Calculated properties

compound	space group	case	functional	remark	result
SrTcO3 (001)	C2/m, #12	8.2 Å film	r2SCAN+rVV10	-	electron affinity χ 3.84 eV
monoclinic Ba2BiSbO6	-	-	DFT-LDA	doubtful: it includes the strain energy of another functional's geometry	formation energy referenced to the P-1 phases of BaBiO3 and BaSbO3 -107.8 meV atom⁻¹
BaH4O2Br2	C2/c, #15	v_H× center (site 1 of 2), 36-atom cell	r2SCAN+D3(BJ)	-	net μ_spin per cell 1 μB; largest local spin magnetic moment μ_spin 0.289 μB
Sr2CdO3 (10-10)	P-3m1, #164	9.2 Å film	r²SCAN	-	electron affinity χ 2.24 eV
Cr5Mn	-	(100) film, about 13 Å thick ({100} on the underlying cubic axes), with Fe for the outermost Cr	r²SCAN	doubtful	density of states within about 0.2 eV of the Fermi energy 0.504 states/eV per atom; largest local spin magnetic moment μ_spin 3.306 μB
Ta3WSeTe7	Cm, #8	-	r2SCAN+rVV10	-	volume per atom 26.4 Å^3/atom
PdNi5	P-62m, #189	Ag_Ni center (next to 9 Ni and 3 Pd), 1 in 30	r²SCAN	-	density of states within about 0.4 eV of the Fermi energy 1.297 states/eV per atom; spin polarisation near the Fermi level -78.26 %; net μ_spin per cell 22.76 μB; largest local spin magnetic moment μ_spin 0.827 μB
MnFe5Co2Ni2	P4mm, #99	-	r2SCAN-L	-	density of states within about 0.4 eV of the Fermi energy 1.023 states/eV per atom; spin polarisation near the Fermi level -25.26 %; largest local spin magnetic moment μ_spin 2.603 μB
Zr2Sn (100)	P4/nmm, #129	10.2 Å film	WC	doubtful: it includes the strain energy of another functional's geometry	surface energy 1.96 J/m²
rubidium tin trichloride	P21/m, #11	-	vdW-DF3-opt2	doubtful: it includes the strain energy of another functional's geometry	ΔH_f -1.58 eV/atom
Ca2RhIn3	R-3m, #166	Sr_Ca center, 1 in 8	GGA-PBEsol	-	substitution energy 0.21 eV
TaSi3C4	Amm2, #38	-	vdW-DF-cx	-	density of states within about 0.4 eV of the Fermi energy 0.271 states/eV per atom
ZrS3	P21/m	-	PET-MAD-S 1.6+D3(BJ) (machine-learned potential)	-	incompressibility 38 GPa
SrZn2	P6/mmm, #191	Ag_Zn center, 1 in 24	r²SCAN	-	density of states within about 0.4 eV of the Fermi energy 0.657 states/eV per atom
Sr2AsI	-	(11-20) surface slab, about 9 Å thick (on the ordered crystal's own axes), with P for the outermost As	r²SCAN	-	calculated band gap 1.63 eV
Ni3Cu3Al2	P3m1, #156	Sn_Al center (next to 6 Al and 6 Cu), 12.5% Sn	GGA-PBEsol	-	density of states within about 0.4 eV of the Fermi energy 0.783 states/eV per atom; spin polarisation near the Fermi level -36.34 %; net μ_spin per cell 4.837 μB; largest local spin magnetic moment μ_spin 0.594 μB
As2Te3	P-1	Br substituting for Te (6-fold site), 1 in 21	HSE06+D3(BJ)	-	substitution energy -0.29 eV
Cd4ZnS4Se (11-20)	R3m, #160	6.1 Å film	DFT-LDA	-	ionisation energy 5.96 eV
CuAuSn (110)	F-43m, #216	8.6 Å film	r2SCAN+SOC	-	calculated band gap 0.00 eV
YSc3Sb4	Cmmm, #65	Zr_Sc center (site 1 of 2), 1 in 12	WC	-	density of states within about 0.4 eV of the Fermi energy 0.234 states/eV per atom
zinc metasilicate	Ibam, #72	Co_Si center, 1 in 8	GGA-PBEsol	-	substitution energy 7.40 eV
InHBr (001)	C2/m, #12	13.4 Å film	GGA-PBEsol	-	ionisation energy 5.19 eV
SrZn2F6 (11-20)	P-31m, #162	8.0 Å film	HISS	-	calculated band gap 7.64 eV
Cd2AlGaAs2S2	Pm, #6	-	AM05	doubtful: it includes the strain energy of another functional's geometry	formation energy referenced to the R3m phases of CdGaAsS and CdAlAsS 0.999 meV atom⁻¹